| Crystal | Functional | Theoretical density [g/cm3] | Decomposition energy (negative if stable) [meV per atom] | Total DOS at the Fermi energy [per eV per atom] |
|---|---|---|---|---|
| NaCl-type PrBi | r²SCAN | 8.24 | -254 | 0.12 |